Computed values

## BaSr2CaSb2O (I4mm)
MACE-MPA-0 (machine-learned potential) results
G_Hill: 21.92 GPa
aggregate Young's modulus Y (VRH): 54.38 GPa
stiffness matrix element C11: 72.29 GPa
stiffness matrix element C12: 21.83 GPa
stiffness matrix element C13: 20.20 GPa
stiffness matrix element C33: 50.25 GPa